Calculations on ordered Cd0.375Zn0.625S0.625Se0.375 (space group No. 8) with PBE+D3(BJ) yield a computed energy band gap of 1.07 eV.

With PBE, we obtain for a slab cut parallel to the (001) plane of YNi (thickness ≈ 11 Å) a computed energy band gap of 0.00 eV.

With PBE, we obtain for a (010) slab of TiTaSi4 (space group No. 11) (7.2 Å slab) a computed energy band gap of 0.00 eV.

With PBEsol, we obtain for a (110) slab of VNiSi (space group No. 216) (7.7 Å slab) a computed energy band gap of 0.00 eV.

Calculations on a (311) film of Rh (about 11 Å thick, with Co for the outermost Rh) with PBEsol yield a computed energy band gap of 0.00 eV.

Calculations on ordered Cd0.5Zn0.5Te (space group No. 160) with SCAN yield a computed energy band gap of 1.08 eV.

With PBE, we obtain for a (100) slab of AgCuAl2 (space group No. 44) (8.7 Å slab) a computed energy band gap of 0.00 eV.

Calculations on the (110) surface of MnNiAl2 (space group P4/mmm) (4.0 Å film) with PBEsol yield a computed energy band gap of 0.00 eV.

With PBE, we obtain for a (10-11) slab of NbCo6Ge6 (space group No. 191) (3.7 Å slab) a computed energy band gap of 0.00 eV.

With LDA, we obtain for a (100) slab of WIrO4 (space group No. 113) (4.6 Å slab) a computed energy band gap of 0.00 eV.

Calculations on a (010) slab of PtPdSi2 (space group No. 26) (17.8 Å slab) with PBE yield a computed energy band gap of 0.00 eV.

Calculations on MgCd2ZnSe4 (space group I-4) with PBE0@PBE yield a computed energy band gap of 2.82 eV.

With revTPSS, we obtain for a (001) slab of W2MoSiGe5 (space group No. 5) (20.2 Å slab) a computed energy band gap of 0.00 eV.

Calculations on a 2D slab of ordered Al0.5In0.5Te0.5Se0.5 with PBEsol yield a computed energy band gap of 1.35 eV.

Calculations on ordered GaSb0.25As0.75 (space group No. 215) with SCAN (remark: doubtful: the gap is so narrow that the bands may be crossed or inverted) yield a computed energy band gap of 0.14 eV. Experiment gives GaSb0.25As0.75 (alloy, F-43m) a band gap of 1.08 eV (film, 300 K, photoemission).

With AM05, we obtain for a (010) slab of Ta2O5 (space group No. 65) (19.7 Å slab) a computed energy band gap of 0.81 eV. Measurements on Ta2O5 (phase not stated) find a band gap of 4.0 eV (n-type).